Formula  Symmetry  Case  Theory  Remark  Result  experimental value
AgAlSe2  P-4m2  -3% biaxial strain in the (001) plane  DFT-PBEsol  -  optical absorption threshold at 10 per micron 2.698 eV; 589 nm reflectivity 26.27 %; 589 nm refractive index 3.070; imaginary part of the refractive index at 589 nm 0.301; 193 nm refractive index 2.137; imaginary part of the refractive index at 193 nm 2.080  unstrained AgAlSe2 (chalcopyrite, I-42d): refractive index 2.47
Mn2S4Ti  No. 8  -  DFT (r2SCAN)  -  shortest S–neighbor distance in the first coordination shell 2.403 Å; longest center-to-vertex distance in the S coordination polyhedron 2.665 Å  -
Ni2In-type SrF2  P63/mmc  at 6 GPa  HSE06+BSE  -  589 nm reflectivity 6.071 %; 589 nm refractive index 1.654; 193 nm refractive index 1.890; imaginary part of the refractive index at 193 nm 0.000  SrF2 (Fm-3m) at ambient pressure: refractive index 1.459 (at 300 nm)
high tridymite (O2Si)  -  -  GLLB-SC  doubtful  hole conductivity effective mass (directional harmonic mean) 1.677 m_e  -
AgAuH6Rb2  No. 139  -  WC  -  bulk elastic modulus 16 GPa  -
CrCu2GeSe4  No. 121  (001) plane strained biaxially by -3%  DFT-PBEsol  -  computed Eg 0.00 eV  -
C8H14O6Se2  No. 2  -  r²SCAN+D3(BJ)-ATM  -  V/N 9.3 A^3/atom  -
HfMo2Si4Zr3  No. 74  -  PET-OMat-S (machine-learned potential)  -  V/N 17.1 A^3/atom  -
SeTe  No. 1  uniaxially strained by +0.5% along [100]  rev-vdW-DF2  doubtful: it relaxed to a cell whose proportions differ from the given one's by over 8%  computed lowest direct bandgap 0.219 eV  unstrained Se0.5Te0.5 (alloy, P3121): optical gap 0.75 eV (approximate, nominal composition, optical absorption)
Pt7V  No. 225  -  PBEsol+DMFT  -  largest screened d-shell local moment in the paramagnetic phase 1.350 Bohr magnetons; maximum short-time (τ = 0) d-shell moment 2.254 Bohr magnetons; QP mass enhancement 1.441  -
Ga3BP4  Amm2  -  WC  -  V/N 18.1 A^3/atom  -
AlBIn2N4  No. 187  -  RPA@r²SCAN  -  E_form 0.31 eV per atom  -
Ge4SSeSn4Te6  No. 2  (001) plane strained biaxially by +2.4%  DFT (r2SCAN)  -  computed Eg 0.20 eV  -
MoNbS4  -  2D form, under an in-plane biaxial strain of +4%  r²SCAN+rVV10  -  density of states N(E) averaged over approximately EF ± 0.2 eV 0.382 states/eV per atom  -
CoGe2Ni7Si2  No. 6  -  vdW-DF2  -  density of states N(E) averaged over approximately EF ± 0.4 eV 0.453 states/eV per atom  -
Au3Mn2  No. 139  -  DFT-PBEsol  -  net magnetization 1.60 μB per atom  -